Computed values

We ran rev-vdW-DF2 on CH3CH(C)NCHCNC* on Ni(111) and found that its shortest C-Ni distance (adsorbate C, surface Ni) is 1.81 Å, its shortest N-Ni distance (adsorbate N, surface Ni) is 1.92 Å, its d_max(C-N) within the adsorbate is 1.48 Å and its longest C–C bond in the adsorbed species is 1.53 Å.
When CH3CHC adsorbed on Ni-terminated δ-Ni2Si(100) (axes b < a < c) is calculated with rev-vdW-DF2, the shortest C-Ni distance (adsorbate C, surface Ni) is 1.90 Å, the shortest C-Si distance (adsorbate C, surface Si) is 1.92 Å, the longest C–C bond in the adsorbed species is 1.51 Å and the intramolecular C–H bond length of the adsorbed species is 1.10 Å.